| Compound | Space group | Case | Method | Remark | Result |
|---|---|---|---|---|---|
| 4H-SiC | - | complex of vanadium replacing Si and a missing C atom, 4H polytype, charge +2, spin 1/2, on the hexagonal site of C and the quasi-cubic site of Si, about Cs symmetry, nucleus: V with 3 C at 1.93 to 2.06 Å, part of the defect and with the most spin | DD-PBE0 on HSE06 geometries | not checked against measurements | quadrupole coupling constant e²qQ/h for ⁵¹V 4.75 MHz |
| zinc-blende SiGe | F-43m | interstitial vanadium (V, which isn't a vacancy), an ordered alloy, charge 0, spin 1/2, about C3v symmetry, nucleus: V with 4 Si at 2.42 to 2.53 Å and 6 Ge at 2.78 to 2.85 Å, part of the defect and with the most spin | DFT-HSE06 | not checked against measurements; the ground state is unsure | quadrupole coupling constant e²qQ/h for ⁵¹V -1.46 MHz; quadrupolar asymmetry parameter ηQ 0.00 |
| monoclinic ZrO2 | P2_1/c, #14 | vanadium replacing Zr, charge -1, spin 1, about C1 symmetry, nucleus: V with 7 O at 2.02 to 2.33 Å, part of the defect and with the most spin | DFT-HSE06 | not checked against measurements | quadrupole coupling constant e²qQ/h for ⁵¹V -5.00 MHz; quadrupolar asymmetry parameter ηQ 0.75 |